First-principles data

rhombohedral Ni3 Si4 (R3̄m, No. 166), Cᵢ
functional: r²SCAN
ΔV on adding one C atom: 7.3 Å3
change in total magnetization of the cell upon insertion of one C atom: 0.00 μ_B

orthorhombic Al5 Fe6 Ga1 (Cmmm, No. 65)
functional: r²SCAN
incompressibility: 140 GPa

orthorhombic Ag4 K3 Te4 (Pbam, No. 55)
functional: r2SCAN+rVV10
modulus of elasticity in shear: 9 GPa
Young's modulus: 25 GPa

orthorhombic Mo2 Re2 S8 Zn1 (Imm2, No. 44)
functional: G0W0 with the Wannier-Mott model (from r2SCAN)
remark: with the binding by the Wannier-Mott model
lowest G₀W₀-BSE excitation energy at Q = 0: 1.82 eV

hexagonal N4 Sc3 Ta1 (P6₃/mmc, No. 194)
functional: r2SCAN+rVV10
magnetic moment: 0.00 μB/atom

rhombohedral BiAlO₃, neutral V_O
functional: r²SCAN
change in total cell magnetization due to one vacancy: 0.00 μ_B

tetragonal Mo18 N17 O1 Zr18 (P4mm, No. 99), no spin
functional: r²SCAN
volume: 13.4 A^3/atom

rhombohedral Ga2 O6 Sr3 (R3̄m, No. 166)
functional: HSE
formation enthalpy: -2.45 eV/atom